According to N12, triclinic HfZrS2Se2 [P1] (remark: doubtful: it includes the strain energy of another functional's geometry) has an energy relative to the ordered Cm structure of 0.059 meV per atom. At the DFT-PBEsol level, triclinic Li2HgGeS3Se [P1] (P1 order with 67% unlike pairs) shows an energy relative to the ordered Cm structure of 0.793 meV per atom. According to r2SCAN+SOC, monoclinic Mg2Y2Rh4SnSi3 [C2/m] (P-1 order with 46% unlike pairs) (remark: doubtful: it includes the strain energy of another functional's geometry) has an energy relative to the ordered Cm structure of -6.135 meV per atom. According to SCAN+rVV10, monoclinic Na2BaSrB2O6 [C2/m] (C2/m order with 40% unlike pairs) (remark: doubtful: it includes the strain energy of another functional's geometry) has an energy relative to the ordered Cm structure of -0.355 meV per atom. According to MACE-MPA-0 (machine-learned potential), orthorhombic Al2Ga2N2PAs [Amm2] (Amm2 order with 50% unlike pairs) (remark: doubtful: it relaxed to a cell whose proportions differ from the given one's by over 8%) has an energy relative to the ordered Cm structure of -4.614 meV per atom. According to M06-SX, monoclinic BeZnSe2 [Pm] (remark: doubtful: it includes the strain energy of another functional's geometry) has an energy relative to the ordered Cm structure of 10.17 meV per atom. At the DFT-r2SCAN level, triclinic Ba2Sr2SnS5 [P1] (P1 order with 44% unlike pairs) (remark: doubtful: it includes the strain energy of another functional's geometry) shows an energy relative to the ordered Cm structure of -16.59 meV per atom. At the PET-OMAD-S (machine-learned potential) level, triclinic Sn3Ge3SeS3Te2 [P1] (P1 order with 50% unlike pairs) (remark: doubtful: the cells may differ in a second way, such as a distortion that only some of them made, so their differences needn't come from the stated change) shows an energy relative to the ordered Cm structure of 2.783 meV per atom. At the DFT-HSE06 level, triclinic Cd2Zn2Hg2S3Se3 [P1] (P1 order with 50% unlike pairs) (remark: doubtful: it includes the strain energy of another functional's geometry) shows an energy relative to the ordered Cm structure of -0.162 meV per atom. According to AM05, orthorhombic Cu2CdSnSe3Te [Amm2] (remark: doubtful: it includes the strain energy of another functional's geometry) has an energy relative to the ordered Cm structure of 5.449 meV per atom. According to HSEsol, monoclinic CoRuCu10 [Pm] (remark: doubtful: it includes the strain energy of another functional's geometry) has an energy relative to the ordered Cm structure of -4.085 meV per atom. At the DFT-HSE06 level, orthorhombic InGaAl2N3P [Ima2] (remark: doubtful: it includes the strain energy of another functional's geometry) shows an energy relative to the ordered Cm structure of 13.37 meV per atom. According to DFT-r2SCAN, triclinic FeCo3Pd [P-1] (P-1 order with 62% unlike pairs) (remark: doubtful: it includes the strain energy of another functional's geometry) has an energy relative to the ordered Cm structure of -22.67 meV per atom. At the DFT-PBEsol level, triclinic MgCu2In2S5 [P1] (P1 order) shows an energy relative to the ordered Cm structure of 17.64 meV per atom. At the AM05 level, AgCd2AlSe4 [P1] (P1 order with 58% unlike pairs) (remark: doubtful: it includes the strain energy of another functional's geometry) shows an energy relative to the ordered Cm structure of -7.598 meV per atom. According to DFT-PBEsol, triclinic CaZn3O4 [P1] (P1 order with 42% unlike pairs) (remark: doubtful: a label or description may not fit the structure that was computed) has an energy relative to the ordered Cm structure of 0.000 meV per atom. At the r2SCAN+D3(BJ)-ATM level, Cs2CdSnTeSe3 [Cmm2] (remark: doubtful: it includes the strain energy of another functional's geometry) shows an energy relative to the ordered Cm structure of -0.781 meV per atom. According to DFT-HSE06, triclinic Y2Au2ZnHg2 [P-1] (P-1 order with 75% unlike pairs) (remark: doubtful: it includes the strain energy of another functional's geometry) has an energy relative to the ordered Cm structure of 0.122 meV per atom. At the DFT-r2SCAN level, Cu2ZnGeS3Te [Aem2] shows an energy relative to the ordered Cm structure of 4.046 meV per atom. According to DFT-PBEsol, Sn2BiSbTe5 [P1] (P1 order with 33% unlike pairs) has an energy relative to the ordered Cm structure of 0.519 meV per atom. According to LDA (VWN), triclinic ordered SnS1.5Se0.5 [P-1] (remark: doubtful: it includes the strain energy of another functional's geometry) has an energy relative to the ordered Cm structure of -1.975 meV per atom. According to PET-OMAD-S (machine-learned potential), monoclinic ordered Mg0.5Zn0.5S [Pm] has an energy relative to the ordered Cm structure of 3.066 meV per atom. At the DFT-PBEsol level, orthorhombic Cu2HgGeSe3Te [Aem2] shows an energy relative to the ordered Cm structure of 1.398 meV per atom. At the r2SCAN+D3(BJ) level, triclinic BiSbS4 [P1] (P1 order with 60% unlike pairs) shows an energy relative to the ordered Cm structure of 0.241 meV per atom. At the DFT-HSE06 level, Na2CdSiSeS3 [Cmm2] shows an energy relative to the ordered Cm structure of 1.468 meV per atom. According to DFT-HSE06, triclinic Sc2Al3SiGe [P-1] (P-1 order with 0% unlike pairs) (remark: doubtful: it includes the strain energy of another functional's geometry) has an energy relative to the ordered Cm structure of -1.075 meV per atom. According to r2SCAN0, monoclinic Ag2CdSiS3Te [Pm] (remark: doubtful: it includes the strain energy of another functional's geometry) has an energy relative to the ordered Cm structure of -0.296 meV per atom. According to MACE-MPA-0 (machine-learned potential), triclinic Li2HgSiSe3Te [P1] (P1 order with 67% unlike pairs) has an energy relative to the ordered Cm structure of -7.751 meV per atom.